Crystal; Space group; Functional; Result
Cu₂Se₃; C2/c, no. 15; HSE06; calculated band gap Eg 0.00 eV
LiTmSiO4; Pnma; HSE06; ΔHf -3.16 eV per atom
Si₂Se; Cmcm, no. 63; optB86b-vdW; "ρ 3.27 g/cm3; formation energy with respect to competing phases 45 meV/atom"
Pm₂Eu; I4/mmm, no. 139; r²SCAN; "modulus of elasticity in shear 16 GPa; modulus of elasticity 39 GPa"
Sr₅Bi₂Te₂S₆; P3̄m1, no. 164; r²SCAN+rVV10; average volume per atom 28.9 A^3/atom
YRu₂Si₂; I4/mmm, no. 139; r²SCAN; "ρ 6.97 g/cm3; formation energy with respect to competing phases -171 meV/atom; atomisation energy per atom 6.18 eV per atom; total DOS at the Fermi energy 0.42 per eV per atom"
TlAl₃₁N₃₂(1 1 0) slab; P4̄3m, no. 215; r²SCAN; surface energy 2.41 J/m2
Cu₂HgGeTeS₃; Cm, no. 8; HSE06+D3; net spin moment 0.00 μB/atom